Calculated properties

## ordered HfTe0.5Se0.5 (Pc)
optB88-vdW results
remark: doubtful: it includes the strain energy of another functional's geometry
energy of mixing from HfSe and HfTe in the I41md structure: 58.18 meV/atom

## ordered HfTe0.75Se0.25 (C2)
RPA@r2SCAN results
energy of mixing from HfSe and HfTe in the I41md structure: 44.39 meV/atom